Computed values

Crystal  Space group  Case  Theory  Remark  Result
rutile TiO₂  -  Ti-site Cu, net magnetization 3 μB (q = 0), 2 μB (q = -1)  hybrid DFT (HSE06)  the same atoms are lower as another defect; depends on the cell's size; from an extrapolated curve; such values missed their lab check  structural relaxation energy of the q = 0 state from the atomic positions of the q = -1 state 1.17 eV; Huang–Rhys factor in charge state 0, starting from the geometry of charge state -1 34
diamond cubic Si  -  substitutional Ge dopant paired with a substitutional Pt dopant, net magnetization 1 μB (q = +1), 0 μB (q = 0)  hybrid DFT (HSE06)  the spin is unsure; the pair isn't bound at some charges; such values missed their lab check  structural relaxation energy of the q = +1 state from the atomic positions of the q = 0 state 0.15 eV; Huang–Rhys factor in charge state +1, starting from the geometry of charge state 0 15; effective phonon energy at charge +1, +1/0 configuration coordinate 10 meV; structural relaxation energy of the q = 0 state from the atomic positions of the q = +1 state 0.18 eV; Huang–Rhys factor in charge state 0, starting from the geometry of charge state +1 12; effective phonon energy at charge 0, +1/0 configuration coordinate 16 meV
beta-Si₃N₄  -  Si-on-N antisite defect paired with H at an interstitial site, 3-fold Si-coordinated N site, mean distance 1.74 Å, total magnetic moment 1 μB for q = -1 and 0 μB for q = -2, metastable configuration for q = -2  HISS  one charge is never the lowest (negative U); the pair isn't bound at some charges; such values missed their lab check  structural relaxation energy of the q = -1 state from the atomic positions of the q = -2 state 1.12 eV; Huang–Rhys factor in charge state -1, starting from the geometry of charge state -2 28; effective phonon energy at charge -1, -1/-2 configuration coordinate 35 meV; structural relaxation energy of the q = -2 state from the atomic positions of the q = -1 state 1.12 eV; Huang–Rhys factor in charge state -2, starting from the geometry of charge state -1 26; effective phonon energy at charge -2, -1/-2 configuration coordinate 37 meV
monoclinic HfO₂  -  Hf-site Ti paired with an O-site vacancy, at the O site with 3 Hf neighbors (average distance 2.08 Å), spin moment 0 μB in the +2 charge state and 1 μB in the +1 charge state  HISS  such values missed their lab check  structural relaxation energy of the q = +2 state from the atomic positions of the q = +1 state 1.16 eV; Huang–Rhys factor in charge state +2, starting from the geometry of charge state +1 21; effective phonon energy at charge +2, +2/+1 configuration coordinate 51 meV; structural relaxation energy of the q = +1 state from the atomic positions of the q = +2 state 1.17 eV; Huang–Rhys factor in charge state +1, starting from the geometry of charge state +2 22; effective phonon energy at charge +1, +2/+1 configuration coordinate 48 meV
zinc blende SiC  -  native Si interstitial, net magnetization 0 μB (q = +4), 1 μB (q = +3)  hybrid DFT (HSE06)  depends on the cell's size; such values missed their lab check  structural relaxation energy of the q = +4 state from the atomic positions of the q = +3 state 0.14 eV; Huang–Rhys factor in charge state +4, starting from the geometry of charge state +3 1.5; effective phonon energy at charge +4, +4/+3 configuration coordinate 69 meV; structural relaxation energy of the q = +3 state from the atomic positions of the q = +4 state 0.13 eV; Huang–Rhys factor in charge state +3, starting from the geometry of charge state +4 1.4; effective phonon energy at charge +3, +4/+3 configuration coordinate 62 meV
zinc blende GaAs  F-43m  As-site Sn, net magnetization 1 μB (q = 0), 0 μB (q = -1)  DD-r²SCAN  from an extrapolated curve; such values missed their lab check  structural relaxation energy of the q = 0 state from the atomic positions of the q = -1 state 0.09 eV; Huang–Rhys factor in charge state 0, starting from the geometry of charge state -1 5.2
α-Al2O3  R-3c  Si on Al's site, net spin 0 μB at charge +1 and 1 μB at charge 0  HISS  one charge is never the lowest (negative U); from an extrapolated curve; such values missed their lab check  structural relaxation energy of the q = 0 state from the atomic positions of the q = +1 state 2.98 eV; Huang–Rhys factor in charge state 0, starting from the geometry of charge state +1 60
quartz (SiO₂)  P3₂21  Si-site Tc, net magnetization 2 μB (q = +1), 1 μB (q = 0)  DD-r²SCAN  the spin is unsure; such values missed their lab check  structural relaxation energy of the q = +1 state from the atomic positions of the q = 0 state 1.29 eV; Huang–Rhys factor in charge state +1, starting from the geometry of charge state 0 33; effective phonon energy at charge +1, +1/0 configuration coordinate 32 meV; structural relaxation energy of the q = 0 state from the atomic positions of the q = +1 state 1.29 eV; Huang–Rhys factor in charge state 0, starting from the geometry of charge state +1 30; effective phonon energy at charge 0, +1/0 configuration coordinate 36 meV
B4 ZnO  -  O-site F paired with H at an interstitial site, net magnetization 1 μB (q = +1), 0 μB (q = 0)  DD-r²SCAN  one charge is never the lowest (negative U); the pair isn't bound at some charges; such values missed their lab check  structural relaxation energy of the q = +1 state from the atomic positions of the q = 0 state 1.33 eV; structural relaxation energy of the q = 0 state from the atomic positions of the q = +1 state 1.41 eV
InGaZnO₄  P2/m  In-site Hf paired with In-site W, with cation order, pair on In (6×O, ⟨d⟩ = 2.19 Å) and In (6×O, ⟨d⟩ = 2.19 Å), m = 1 μB (q = +3), 2 μB (q = +2), metastable structure for q = +3  DD-r²SCAN  the pair isn't bound at some charges; such values missed their lab check  structural relaxation energy of the q = +3 state from the atomic positions of the q = +2 state 0.97 eV; Huang–Rhys factor in charge state +3, starting from the geometry of charge state +2 23; effective phonon energy at charge +3, +3/+2 configuration coordinate 37 meV; structural relaxation energy of the q = +2 state from the atomic positions of the q = +3 state 1.01 eV; Huang–Rhys factor in charge state +2, starting from the geometry of charge state +3 25; effective phonon energy at charge +2, +3/+2 configuration coordinate 35 meV
β-Ga₂O₃  -  H at an interstitial site paired with a native O interstitial, total spin moment of 1 μB in the 0 charge state and 0 μB in the -1 charge state, with a metastable structure in the 0 charge state  HISS  one charge is never the lowest (negative U); such values missed their lab check  structural relaxation energy of the q = 0 state from the atomic positions of the q = -1 state 1.77 eV; Huang–Rhys factor in charge state 0, starting from the geometry of charge state -1 63; effective phonon energy at charge 0, 0/-1 configuration coordinate 25 meV; structural relaxation energy of the q = -1 state from the atomic positions of the q = 0 state 2.63 eV; Huang–Rhys factor in charge state -1, starting from the geometry of charge state 0 65; effective phonon energy at charge -1, 0/-1 configuration coordinate 38 meV
tetragonal SrTiO3  I4/mcm  Rh on Ti's site, net spin 1 μB at charge 0 and 0 μB at charge -1  HISS  depends on the cell's size; may include a distortion of the host itself; such values missed their lab check  structural relaxation energy of the q = 0 state from the atomic positions of the q = -1 state 0.93 eV; Huang–Rhys factor in charge state 0, starting from the geometry of charge state -1 22; effective phonon energy at charge 0, 0/-1 configuration coordinate 33 meV; structural relaxation energy of the q = -1 state from the atomic positions of the q = 0 state 0.95 eV; Huang–Rhys factor in charge state -1, starting from the geometry of charge state 0 21; effective phonon energy at charge -1, 0/-1 configuration coordinate 36 meV
cubic In₂O₃  -  In-site Mn, 6-fold O-coordinated In site, mean distance 2.19 Å, total magnetic moment 3 μB for q = +1 and 4 μB for q = 0, metastable configuration for q = +1  DFT (r2SCAN)  such values missed their lab check  structural relaxation energy of the q = +1 state from the atomic positions of the q = 0 state 1.10 eV; Huang–Rhys factor in charge state +1, starting from the geometry of charge state 0 24; effective phonon energy at charge +1, +1/0 configuration coordinate 42 meV; effective phonon energy at charge 0, +1/0 configuration coordinate 36 meV
bixbyite Y₂O₃  -  Y-site Sn, at the Y site with 6 O neighbors (average distance 2.28 Å), spin moment 0 μB in the +1 charge state and 1 μB in the 0 charge state  DD-r²SCAN  one charge is never the lowest (negative U); from an extrapolated curve; such values missed their lab check  structural relaxation energy of the q = 0 state from the atomic positions of the q = +1 state 1.16 eV; Huang–Rhys factor in charge state 0, starting from the geometry of charge state +1 27
monoclinic ZrO₂  P2₁/c  Zr-site Fe, net magnetization 6 μB (q = +2), 5 μB (q = +1)  DFT (r2SCAN)  the spin is unsure; one charge would lose its carrier to a band; from an extrapolated curve; such values missed their lab check  structural relaxation energy of the q = +2 state from the atomic positions of the q = +1 state 0.65 eV; Huang–Rhys factor in charge state +2, starting from the geometry of charge state +1 16